DFT results

* CuSnSeS2 (space group C2/m), lattice fixed to that of PdSnSeS2: r²SCAN+rVV10 calculated VBM–CBM gap 0.00 eV
* Mg6GaAl (space group P4/mmm): PET-MAD-S 1.6 (machine-learned potential) VRH shear modulus G 27.27 GPa, Hill-averaged Young's modulus 67.75 GPa, elastic constant C11 70.70 GPa, elastic constant C12 30.60 GPa, elastic constant C13 29.82 GPa, elastic constant C33 72.61 GPa
* Mg4CdS5 (space group I-4m2): r2SCAN (remark: without LO-TO splitting) ω_max(Γ) 409 cm⁻¹
* hafnium digermanide (space group Fddd), lattice fixed to that of TiGe2: PET-OMat-S (machine-learned potential) (remark: without LO-TO splitting) ω_max(Γ) 278 cm⁻¹
* W2SeS2Te (space group Cm): r²SCAN+rVV10 lowest optical phonon frequency at Γ (imaginary shown as negative) 19.95 cm⁻¹
* Al6P3As2Sb (space group P-4m2): PBEsol elastic constant C13 56.90 GPa, elastic constant C33 110.2 GPa, elastic constant C44 50.72 GPa, ν_VRH 0.275, empirical Vickers hardness estimate 6.022 GPa, speed of sound (longitudinal, polycrystalline) 6.301 km s⁻¹
* LaPdGa (space group P-6m2): MACE-MPA-0 (machine-learned potential) elastic constant C44 25.36 GPa, ν_VRH 0.398, speed of sound (longitudinal, polycrystalline) 3.374 km s⁻¹, aggregate shear-wave velocity V_S 1.391 km s⁻¹, elastic-constant Debye temperature T_D 164.3 K
* Ba2LuAsO6 (space group Fm-3m): r2SCAN average volume per atom 13.5 A^3/atom
* Cu3AgIn (space group Cm): PBEsol average DOS within approximately ±0.2 eV of the Fermi level 0.281 states/eV per atom
* CdGaAsSe (space group R3m): HSE06 average volume per atom 25.7 A^3/atom
* La2Ag3AuSi4 (space group C222): vdW-DF-cx average DOS within approximately ±0.2 eV of the Fermi level 0.258 states/eV per atom
* MoNi5 (space group Cmmm): MACE-MPA-0 (machine-learned potential) bulk elastic modulus 204 GPa
* Cs2LiBiBr6 (space group Fm-3m): SCAN+rVV10 average volume per atom 33.9 A^3/atom
* CsNS3 (space group R3m): PBEsol average volume per atom 26.8 A^3/atom
* Ga5AlAs4Sb2 (space group Pmm2), lattice fixed to that of Ga5AlP4Sb2: HSE06 (remark: without LO-TO splitting) ω_max(Γ) 387 cm⁻¹
* SrMgSSe (space group R3m): HSE06 calculated min. direct gap 3.638 eV
* ZnCdHgAsI3 (space group Pm): HSE06 calculated VBM–CBM gap 1.71 eV
* LaY3Ni4 (space group Cm): MACE-MPA-0 (machine-learned potential) formation energy from the elements -0.40 eV per atom
* ZnNi2Si2 (space group I4/mmm): TM average DOS within approximately ±0.2 eV of the Fermi level 0.448 states/eV per atom
* Sc2AlGaN4 (space group C2/m), +2.4% biaxial strain in the (001) plane: PBEsol average volume per atom 10.3 A^3/atom
* Y2HfN3 (space group I4/mmm): MACE-MPA-0 (machine-learned potential) elastic constant C44 125.0 GPa, ν_VRH 0.215, speed of sound (longitudinal, polycrystalline) 6.583 km s⁻¹, aggregate shear-wave velocity V_S 3.967 km s⁻¹, elastic-constant Debye temperature T_D 546.5 K
* RbK2NaBr4 (space group P2/m): HSE06 (remark: without LO-TO splitting) ω_max(Γ) 141 cm⁻¹
* B7N6Sb (space group R3m): PET-OMat-S (machine-learned potential) lowest optical phonon frequency at Γ (imaginary shown as negative) 70.90 cm⁻¹
* RuCoNiAl3 (space group P3m1): HSE06 (remark: doubtful: it includes the strain energy of another functional's geometry) formation energy from the elements -0.69 eV per atom
* ScTiP (space group P4/nmm): HSEsol+SOC calculated VBM–CBM gap 0.00 eV
* Hf2GaSb3 (space group P-4m2), under 6 GPa pressure: HSE06 average DOS within approximately ±0.2 eV of the Fermi level 0.259 states/eV per atom
* Ta3Ru4Cu (space group Pmmm), +4.5% uniaxial strain along [001]: HISS+SOC calculated VBM–CBM gap 0.00 eV
* Ag2ZnGeTe4 (space group I-4): HSE06 calculated min. direct gap 0.920 eV
* iridium monoboride (space group P63/mmc): sX-LDA calculated VBM–CBM gap 0.00 eV
* NbV2SiC4 (space group P3m1): mBEEF average DOS within approximately ±0.2 eV of the Fermi level 0.564 states/eV per atom
* Tl2GeS (space group I-42d): PBEsol+D3(BJ) average volume per atom 28.8 A^3/atom
* BeHg2MgTe4 (space group I-4): PBEsol average electron effective mass 0.09 m0